First-principles data

Crystal, System, Method, Remark, Si-O distance at the transition state (a bond that the reaction forms) [Å], "H-O distance at the transition state (a bond that the reaction forms, shorter of two) [Å]", "H-O distance at the transition state (a bond that the reaction forms, longer of two) [Å]", "O-H distance at the transition state (a bond that the reaction breaks, shorter of two) [Å]", "O-H distance at the transition state (a bond that the reaction breaks, longer of two) [Å]", Si-O distance at the transition state (a bond that the reaction breaks) [Å]
amorphous SiO2 surface bearing 4.1 OH groups per nm², "reaction O-SiMe(OMe)2* + H2O → O-SiMe(OH)(OMe)* + MeOH (co-reactant's ligand exchange; following O-H* + SiMe(OMe)3 → O-SiMe(OMe)2* + MeOH; the grafted Si is bonded to one O of the surface), 1.45 nm² cell", r²SCAN+rVV10, one patch of a glass that a learned potential made, 1.85, 1.03, 1.16, 1.24, 1.47, 1.82